First-principles data

## single gas-phase pair of neutral Cl and Ge atoms, lowest state found, E(AB) − E(A) − E(B)
scalar-relativistic r2SCAN results
remark: not checked against measurements
interatomic potential energy U(r) at r = 0.5 Å: 1068.3 eV
interatomic potential energy U(r) at r = 0.6 Å: 582.2 eV
interatomic potential energy U(r) at r = 0.7 Å: 333.9 eV
interatomic potential energy U(r) at r = 0.8 Å: 205.2 eV
interatomic potential energy U(r) at r = 0.9 Å: 132.4 eV
interatomic potential energy U(r) at r = 1 Å: 87.05 eV

## single gas-phase pair of neutral Sr and Cd atoms, lowest state found, E(AB) − E(A) − E(B)
scalar-relativistic MP2 results
remark: not checked against measurements
interatomic potential energy U(r) at r = 1.8 Å: 12.11 eV
interatomic potential energy U(r) at r = 2 Å: 6.939 eV
interatomic potential energy U(r) at r = 2.2 Å: 4.156 eV
interatomic potential energy U(r) at r = 2.4 Å: 2.433 eV
interatomic potential energy U(r) at r = 2.6 Å: 1.360 eV
interatomic potential energy U(r) at r = 2.8 Å: 0.719 eV

## an isolated pair of neutral C and Si atoms, lowest electronic state found, relative to the separate atoms
scalar-relativistic ωB97M-V results
remark: not checked against measurements
interatomic potential energy U(r) at r = 0.07 Å: 10891.7 eV
interatomic potential energy U(r) at r = 0.1 Å: 6467.3 eV
interatomic potential energy U(r) at r = 0.125 Å: 4544.7 eV
interatomic potential energy U(r) at r = 0.15 Å: 3359.2 eV
interatomic potential energy U(r) at r = 0.2 Å: 2039.9 eV
interatomic potential energy U(r) at r = 0.25 Å: 1344.9 eV

## an isolated pair of neutral He and Li atoms, lowest electronic state found, relative to the separate atoms
scalar-relativistic MP2 results
remark: not checked against measurements
interatomic potential energy U(r) at r = 2 Å: 0.259 eV
interatomic potential energy U(r) at r = 2.2 Å: 0.210 eV
interatomic potential energy U(r) at r = 2.4 Å: 0.166 eV
interatomic potential energy U(r) at r = 2.6 Å: 0.127 eV
interatomic potential energy U(r) at r = 2.8 Å: 0.095 eV
interatomic potential energy U(r) at r = 3 Å: 0.069 eV